Q: What does r²SCAN give for V₂FePt₃ (010) (Cmmm, no. 65) (17.0 Å film) (remark: not the ground state; doubtful)?
A: The mean nearest-neighbour (NN) spacing is 2.689 Å, the film thickness measured between the outermost atomic centers is 15.61 Å and the minimum interatomic distance is 2.666 Å.

Q: What does vdW-DF2 give for Li₃Hg₂In₃S₈ (P-4, no. 81)?
A: The electron band mass is 0.20 m_e.

Task: estimate the r²SCAN result for a (001)-oriented slab of IrPt (about 8 Å thick, with Ni for the outermost Ir).
Answer: electron work function 5.16 eV

Task: estimate the HSE06 result for LaRu₂Si₂N (100) (I4/mmm, no. 139) (6.1 Å film) (remark: doubtful: it includes the strain energy of another functional's geometry).
Answer: surface energy γ 2.10 J/m^2